Simulation summary

PET-OMAD-S (machine-learned potential) gives Ga substituting for Zn in ZnSn2 (space group I4/mcm) (1 in 8) (remark: doubtful: it relaxed to a cell whose proportions differ from the given one's by over 8%) a substitution energy of 0.02 eV.
hybrid DFT (HSE06) predicts that the neutral point defect Al(La) in La2Cu4AlSn3 (space group No. 115) (30-atom simulation cell, with respect to the elemental phases) (remark: doubtful: it includes the strain energy of another functional's geometry) has a formation energy of 4.15 eV.
HISS predicts that the (010) surface of Ag5In2Sn2 (space group P-1) (10.2 Å film) (remark: doubtful) has a D(E) averaged from about 0.2 eV below to about 0.2 eV above E_F of 0.266 states/eV per atom.
DFT-PBEsol gives a neutral Co interstitial in CoAl5 (space group I4/mcm) (24-atom cell) a D(E) averaged from about 0.4 eV below to about 0.4 eV above E_F of 0.371 states/eV per atom.
DFT-PBEsol predicts that Ba2InTe4(001) (space group No. 11) (9.3 Å thin film) has a surface formation energy of 0.28 J/m2.
DFT (r2SCAN) gives Sn substituting for Ga (5-fold site) in Ga2O3 (space group R3m) (1 in 14) an a-axis lattice constant of 3.195 angstrom, a lattice parameter c of 18.01 angstrom, an average nearest-neighbor distance at the 5-coordinate dopant site of 2.008 angstrom and a relative change in mean atomic volume of 3.407 %.
hybrid DFT (HSE06) predicts that Ti2N2O(010) (space group No. 36) (9.0 Å thin film) has a surface formation energy of 1.43 J/m2.
DFT (r2SCAN) predicts that the neutral point defect V(Ge) (6-fold site) in CdZnGeO4 (space group No. 8) (simulation box of 28 atoms) has a net spin magnetic moment per cell of 4 Bohr magnetons.
DFT-PBEsol gives Ta5VCrGa (space group No. 25) an alloy formation enthalpy from the Pm-3 parent compounds V6CrGa and Ta6CrGa of 27.36 meV per atom, a polycrystalline Poisson's ratio ν (Hill average) of 0.303, a polycrystalline longitudinal sound velocity of 4.763 km s⁻¹, a shear sound speed (polycrystalline) of 2.533 km s⁻¹ and an elastic Debye temperature θ_D of 334.3 K.
HSEsol gives MgLaCu2Al(100) (space group No. 119) (4.1 Å thin film) a work function of 3.01 eV.
TASK gives the neutral point defect V(Sn) (2-fold site) in CaFeSn3 (space group No. 107) (simulation box of 25 atoms) a D(E) averaged from about 0.4 eV below to about 0.4 eV above E_F of 0.520 states/eV per atom, a spin polarization ratio near the Fermi energy of -41.52 %, a net spin magnetic moment per cell of 12.85 Bohr magnetons and a largest on-site spin moment of 3.063 Bohr magnetons.
In experiments on bulk Zn2SiO4 (willemite, R-3), the band gap is 5.4 eV. HSE12 predicts that Zn2SiO4(101) (space group No. 121) (8.1 Å thin film) has a computed smallest valence-to-conduction band gap at the same k-point of 5.317 eV.
DFT (r2SCAN) gives Rb2TaF2Br4(110) (space group No. 12) (17.8 Å thin film) a mean distance to the closest neighbouring atom of 2.477 angstrom, a separation of the film's two opposite outermost atomic planes of 15.61 angstrom and a minimum nearest-neighbour distance of 1.912 angstrom.
r²SCAN+D3(BJ) predicts that the point defect Br(Se) (site 3 of 4) in ordered Hf0.75Ti0.25Se2 (space group No. 164) (1 in every 24 substituted) has a substitution energy of -0.68 eV.
DFT (r2SCAN) gives the neutral point defect W(Ta) (site 1 of 2) in a sheet of Ta2WMo2S10 (simulation box of 30 atoms) a geometric thickness (center to center of the outermost atoms) of 3.102 angstrom, a mean outward relaxation of the nearest neighbours around the defect of -0.037 angstrom and a largest atomic shift in the host crystal of 0.045 angstrom.
DFT (r2SCAN) predicts that La2Au4CuGa3 (space group No. 115) has an a-axis lattice constant of 4.486 angstrom and a lattice parameter c of 10.22 angstrom.
r²SCAN+D3(BJ) predicts that the neutral point defect V(O) (site 3 of 4) in HBiSe2O6 (space group No. 36) (60-atom simulation cell, with respect to the elemental phases) (remark: doubtful: it includes the strain energy of another functional's geometry) has a formation energy of 2.55 eV.
DFT (LDA) gives the neutral point defect Mo(Ni) (site 3 of 3) in MoNi7 (space group No. 187) (24-atom supercell, Mo-rich conditions) (remark: doubtful: it includes the strain energy of another functional's geometry) a formation energy of -0.03 eV.
hybrid DFT (HSE06) gives the neutral point defect Si(Ge) in ordered Ge0.125Si0.875 (space group No. 31) (32-atom supercell, Si-rich conditions) (remark: doubtful: it includes the strain energy of another functional's geometry) a formation energy of -0.01 eV.
vdW-DF2 predicts that the neutral point defect V(Hf) in Hf2PdAl3 (space group No. 194) (36-atom simulation cell, with respect to the elemental phases) (remark: doubtful: it includes the strain energy of another functional's geometry) has a formation energy of 1.56 eV.
rMS-RPBEl predicts that La6AlSb2 (space group No. 189) has a D(E) averaged from about 0.2 eV below to about 0.2 eV above E_F of 1.265 states/eV per atom.
Experiment gives undoped TaNO (P21/c) a band gap of 2.5 eV. hybrid DFT (HSE06) predicts that the point defect Te(Ta) in baddeleyite-type TaNO (25% Te substitution) has a computed maximum bandgap in the neighbourhood of the Fermi energy of 0.622 eV and a computed gap between the highest occupied and lowest unoccupied levels of 0.000 eV.
SOGGA gives a neutral Zn-on-Cu antisite (14-fold site) in Cu3ZnAl2 (space group Imma) (24-atom cell, from the pure elements) (remark: doubtful: it includes the strain energy of another functional's geometry) a formation energy of 0.85 eV.
hybrid DFT (HSE06) gives the (001) surface of TiNiAl2 (space group Cmcm) (6.2 Å film) (remark: doubtful: it includes the strain energy of another functional's geometry) a surface formation energy of 2.41 J/m2.